Calculated properties

VRh [Cmmm], (100) surface, 8.6 Å film
functional: HISS
work function: 4.6 eV

PdNi4Cu4 [I4/mmm], (001) surface, 5.3 Å film
functional: optPBE-vdW
work function: 5.0 eV

TaWMoSe6 [No. 8], 2D form, 2-layer-thick film
functional: LDA
work function: 5.6 eV

(100)-oriented Ta2VSi2 surface [No. 127], 12.9 Å thick film
functional: r²SCAN
work function: 4.4 eV

ZrTiAg [I4mm], (100) surface, 9.3 Å film
functional: LDA
work function: 3.7 eV

Zr3SiN [Cmcm], (100) surface, 3.4 Å film
functional: GGA-PBEsol
work function: 3.2 eV

Y4Rh2Au, slab model of the (10-11) surface, ≈12-Å-thick layer with the outermost Y substituted by Lu, indices in the ordered crystal's lattice basis
functional: r²SCAN
work function: 3.1 eV

(11-20)-oriented TiPo surface [No. 194], 9.3 Å thick film
functional: GGA-PBEsol
work function: 3.8 eV

TaWMo2, slab model of the (010) surface, ≈9-Å-thick layer with the outermost Mo substituted by Ti, indices in the ordered crystal's lattice basis
functional: rMS-RPBEl
work function: 4.6 eV

(110)-oriented AgIn5 surface [No. 123], 4.6 Å thick film
functional: r²SCAN
work function: 4.1 eV

(001)-oriented SrZnSb2 surface [No. 62], 11.0 Å thick film
functional: HSE
remark: doubtful
work function: 4.0 eV

(10-10)-oriented Y2Pt4InAl surface [No. 164], 11.5 Å thick film
functional: GGA-PBEsol
work function: 3.8 eV

(100)-oriented TiZnBi surface [No. 139], 12.5 Å thick film
functional: r²SCAN+SOC
work function: 3.9 eV

(10-10)-oriented VIrGa surface [No. 189], 18.6 Å thick film
functional: GGA-PBEsol
work function: 4.7 eV

ScRu2Bi, (110) film, about 9 Å thick, with Os for the outermost Ru
functional: r²SCAN
work function: 4.1 eV

(11-20)-oriented Mn3Fe3Co surface [No. 160], 6.1 Å thick film
functional: r²SCAN
remark: not the ground state; doubtful
work function: 3.7 eV

WSnS4 [No. 59], 2D form, 4-layer-thick film
functional: LDA
work function: 6.1 eV

(010)-oriented AgCuNiSn surface [No. 40], 8.9 Å thick film
functional: HSEsol
work function: 4.5 eV

(110)-oriented Sc2NiAg surface [No. 123], 4.5 Å thick film
functional: HSE
work function: 3.2 eV

MoVTe4 [No. 8], 2D form, 3-layer-thick film
functional: r²SCAN
remark: doubtful
work function: 4.9 eV

Nb5Fe [Cmmm], (100) surface, 9.1 Å film
functional: r²SCAN
remark: doubtful
work function: 4.5 eV

(101)-oriented TiTaSi surface [No. 129], 9.6 Å thick film
functional: r²SCAN
work function: 3.3 eV

(001)-oriented SrCaAg surface [No. 12], 14.5 Å thick film
functional: MS-PBEl
work function: 2.6 eV

(010)-oriented Y6As5Bi surface [No. 12], 6.2 Å thick film
functional: HSE
work function: 3.8 eV